DFT results

Within TASK, a nitrogen dangling bond with two Ga neighbours and one Al neighbour plus an added F atom, near the interface of SiO₂ grown on the polar faces of Al₀.₂₅Ga₀.₇₅N (interface 2 (SiO₂ on N-polar Al₀.₂₅Ga₀.₇₅N(000-1)), 1.1 Å into the Al₀.₂₅Ga₀.₇₅N) (remark: one site in one model; shallow levels aren't counted; a lower structure may be missing; the passivant doesn't stay bonded at the defect; the defect moves or rebonds away from this site) is found to have a stable charge with the Fermi level at the VBM of Al0.25Ga0.75N of 0.00 e and a stable charge with the Fermi level at the CBM of Al0.25Ga0.75N of -2 e. a Ga vacancy near the Si₃N₄/Al₀.₂₅Ga₀.₇₅N interface, polar faces (d = 0.7 Å from interface 1 on the Al₀.₂₅Ga₀.₇₅N side, metal-polar Al₀.₂₅Ga₀.₇₅N (0001) contacting Si₃N₄, 4×N coordination) was studied in TASK (remark: one site in one model; shallow levels aren't counted; includes a wider rearrangement of the stack), where its stable charge with the Fermi level at the VBM of Al0.25Ga0.75N equals 3 e and its stable charge with the Fermi level at the CBM of Al0.25Ga0.75N equals -3 e. interstitial O near the interface of Al2O3 on Al0.25Ga0.75N(0001) (4.8 Å into the Al0.25Ga0.75N from interface 1, the Ga face, (0001), of Al0.25Ga0.75N against Al2O3, bonded to 2 Al + 2 Ga at charge +2, bonded to 3 Al at charge -2) was studied in HISS (remark: one site in one model; shallow levels aren't counted; includes a wider rearrangement of the stack; the defect moves or rebonds away from this site), where its stable charge with the Fermi level at the VBM of Al0.25Ga0.75N equals 2 e and its stable charge with the Fermi level at the CBM of Al0.25Ga0.75N equals -2 e.